Computed values

MnP-type platinum silicide
functional: WC
D(E) averaged from about 0.4 eV below to about 0.4 eV above EF: 0.251 states/eV per atom

HfZrCN in R3m
functional: rSCAN
D(E) averaged from about 0.4 eV below to about 0.4 eV above EF: 0.223 states/eV per atom

TaNbMo2Al12 in Pmmm
functional: rev-vdW-DF2
remark: doubtful: the cells may differ in a second way, such as a distortion that only some of them made, so their differences needn't come from the stated change
D(E) averaged from about 0.4 eV below to about 0.4 eV above EF: 0.401 states/eV per atom

Mg7Li in P-6m2, Ag substituting for Mg (site 2 of 3), 1 in 21
functional: r2SCAN+rVV10
D(E) averaged from about 0.4 eV below to about 0.4 eV above EF: 0.345 states/eV per atom

ordered PtGe0.375Si0.625 in Pm, monoclinic, Bi_Ge (next to 2 Ge and 6 Pt), sublattice concentration 1/6
functional: optB88-vdW
D(E) averaged from about 0.4 eV below to about 0.4 eV above EF: 0.303 states/eV per atom

RbKBa6 in P-6m2
functional: DFT (LDA)
D(E) averaged from about 0.4 eV below to about 0.4 eV above EF: 1.549 states/eV per atom
mixing enthalpy with respect to P63/mmc KBa3 and P63/mmc RbBa3: 0.179 meV/atom

Au3Ag3In2 in P2, neutral Ag vacancy (site 1 of 3), 32-atom cell
functional: DFT-r2SCAN
D(E) averaged from about 0.4 eV below to about 0.4 eV above EF: 0.278 states/eV per atom

NaCuAs in P63/mmc, hexagonal, Zr_Na, sublattice concentration 1/8
functional: DFT-PBEsol
remark: doubtful
D(E) averaged from about 0.4 eV below to about 0.4 eV above EF: 0.421 states/eV per atom

Li4AgInSn2 in R-3m, rhombohedral
functional: DFT-PBEsol
D(E) averaged from about 0.4 eV below to about 0.4 eV above EF: 0.278 states/eV per atom

Ta3Nb3Ru2C4 in P-3m1
functional: PBE+SOC
D(E) averaged from about 0.4 eV below to about 0.4 eV above EF: 0.559 states/eV per atom

HfTa2Si6 in C222, orthorhombic, neutral N_i, supercell size: 36 atoms
functional: DFT-r2SCAN
D(E) averaged from about 0.4 eV below to about 0.4 eV above EF: 0.257 states/eV per atom

Mo3ReS8 in Imm2, orthorhombic, Sb_S (site 2 of 4), 12.5% Sb-doped
functional: r2SCAN+rVV10
remark: doubtful: the average over energy may be far from the value at the Fermi level itself, and can even change the other way
D(E) averaged from about 0.4 eV below to about 0.4 eV above EF: 0.029 states/eV per atom

Ti3Cr2N5 in C2/m, monoclinic
functional: optB86b-vdW
remark: doubtful: the k-mesh, or the interpolation on it, may be too coarse
D(E) averaged from about 0.4 eV below to about 0.4 eV above EF: 0.427 states/eV per atom

Hf3WO8 in P-4m2, tetragonal
functional: DFT-PBEsol
D(E) averaged from about 0.4 eV below to about 0.4 eV above EF: 0.309 states/eV per atom

LiHg3 in P63/mmc, hexagonal
functional: DFT (LDA)
D(E) averaged from about 0.4 eV below to about 0.4 eV above EF: 0.270 states/eV per atom

Si2GeC in P1, triclinic, neutral C_Si (site 4 of 6), supercell size: 36 atoms
functional: MS2
D(E) averaged from about 0.4 eV below to about 0.4 eV above EF: 0.041 states/eV per atom

FeCoPtNi in R3m, rhombohedral
functional: revPBE
D(E) averaged from about 0.4 eV below to about 0.4 eV above EF: 1.075 states/eV per atom
spin polarization near the Fermi level: -68.50 %
largest atomic spin magnetic moment: 2.850 μ_B

Ag (silver), Li_Ag, 12.5% Li-doped
functional: rSCAN
D(E) averaged from about 0.4 eV below to about 0.4 eV above EF: 0.282 states/eV per atom

C40 niobium digermanide
functional: DFT-PBE
D(E) averaged from about 0.4 eV below to about 0.4 eV above EF: 0.354 states/eV per atom

CoNiCu2 in I-4m2, tetragonal, Fe_Co, 12.5% Fe-doped
functional: DFT-r2SCAN
D(E) averaged from about 0.4 eV below to about 0.4 eV above EF: 0.725 states/eV per atom
spin polarization near the Fermi level: -58.19 %
net spin magnetization integrated over the cell: 19.7 μ_B
largest atomic spin magnetic moment: 3.129 μ_B

Ag3Cu3Sn2 in Pmm2, orthorhombic, Cd_Ag (site 1 of 2), -0.75% biaxial strain in the (100) plane (indexed on the ordered cell), 8.33% Cd doping
functional: DFT-PBE
D(E) averaged from about 0.4 eV below to about 0.4 eV above EF: 0.252 states/eV per atom

BiTaS4 in Cm, neutral Bi vacancy, 36-atom cell
functional: r2SCAN+D3(BJ)-ATM
D(E) averaged from about 0.4 eV below to about 0.4 eV above EF: 0.211 states/eV per atom

Sn2Si4C3Ge3 in Pmm2, orthorhombic, neutral V_Si (next to 4 C), supercell size: 24 atoms
functional: DFT-PBEsol
remark: doubtful: the cell, or its vacuum, may be too small for this result
D(E) averaged from about 0.4 eV below to about 0.4 eV above EF: 0.258 states/eV per atom

Pb2ZrNbO6 in Fm-3m, cubic
functional: MS2
D(E) averaged from about 0.4 eV below to about 0.4 eV above EF: 0.376 states/eV per atom

Ge2InSbTe5 in P3m1, trigonal, Bi_Te (site 2 of 5), 20% Bi-doped
functional: rev-vdW-DF2
D(E) averaged from about 0.4 eV below to about 0.4 eV above EF: 0.401 states/eV per atom

CoNiCu2Al6 in P3m1, trigonal, neutral V_Al (next to 3 Cu and 3 Ni), supercell size: 30 atoms
functional: DFT-PBEsol
D(E) averaged from about 0.4 eV below to about 0.4 eV above EF: 0.305 states/eV per atom

FeB4 (iron tetraboride) in Pnnm, orthorhombic, Mn_Fe, sublattice concentration 1/8
functional: DFT-PBE
D(E) averaged from about 0.4 eV below to about 0.4 eV above EF: 0.322 states/eV per atom

LuLaTe6, sheet, +2.4% in-plane biaxial strain
functional: LDA+SOC
remark: doubtful
D(E) averaged from about 0.4 eV below to about 0.4 eV above EF: 0.340 states/eV per atom

TiRu2IrO8 in Cmm2, orthorhombic, neutral V_Ru (site 1 of 2), supercell size: 24 atoms
functional: DFT (LDA)
D(E) averaged from about 0.4 eV below to about 0.4 eV above EF: 0.602 states/eV per atom

CsRbLa2Si8 in C2
functional: DFT (LDA)
D(E) averaged from about 0.4 eV below to about 0.4 eV above EF: 0.318 states/eV per atom
mixing enthalpy with respect to C2221 CsLaSi4 and C2221 RbLaSi4: 2.915 meV/atom

HfN in Immm
functional: DFT-PBE
D(E) averaged from about 0.4 eV below to about 0.4 eV above EF: 0.295 states/eV per atom

CsCl-type ScAg
functional: DFT-r2SCAN
D(E) averaged from about 0.4 eV below to about 0.4 eV above EF: 0.842 states/eV per atom